Simulation summary

DFT-r2SCAN gives orthorhombic IrAsTe in Pca2_1, #29 (-2.25% uniaxial strain along [010]) (remark: doubtful) a hole mass (harmonic mean over directions) of 0.338 m_e.

rev-vdW-DF2 gives tetragonal In2CaF4 in I4/mmm, #139 a density of 4.714 g/cm³, a mean distance to the nearest neighbour of 2.400 Å, a lattice constant a of 3.929 Å, a lattice constant c of 15.77 Å and a mean distance from the Ca site to its 8 nearest neighbours of 2.383 Å.

DFT-HSE06 predicts that trigonal CdZn7S8 in P3m1, #156 has a computed band gap of 2.8 eV.

BLYP predicts that orthorhombic ScBiO4 in Cmmm, #65 (at 4 GPa) has a volume of 14 Å³/atom.

PET-OMat-S (machine-learned potential) gives orthorhombic Fe5PtPdNi3 in Amm2, #38 (remark: without LO-TO splitting) a highest zone-center phonon frequency of 261 cm-1.

GAM predicts that trigonal PtCoCu2Al6 in P3m1, #156 has a volume of 15 Å³/atom.

DFT-PBEsol gives monoclinic AuPt5 in C2/m, #12 (at 16 GPa) a bulk modulus of 350 GPa.

DFT-r2SCAN predicts that NaCa2Ga4 in Immm (-2.25% biaxial strain in the (100) plane) has a density of states within about 0.2 eV of the Fermi level of 0.480 states/eV per atom and a mean in-plane stress, positive in tension of -0.997 GPa.

r2SCAN+rVV10 predicts that rhombohedral In2SSe2 in R3m, #160 (remark: doubtful: it includes the strain energy of another functional's geometry) has a formation energy of -0.7 eV/atom.

DFT-HSE06 predicts that CaMoO4 in P4/nbm (remark: doubtful: two programs disagree under PBEsol) has an extinction coefficient at 193 nm of 1.266.

DFT-PBEsol predicts that trigonal CoPdSn2 in P-3m1, #164 has a volume of 18 Å³/atom.

DFT-r2SCAN predicts that rhombohedral In4Ga2AlP7 in R3m, #160 (-0.5% uniaxial strain along [1-100]) has a volume of 23 Å³/atom.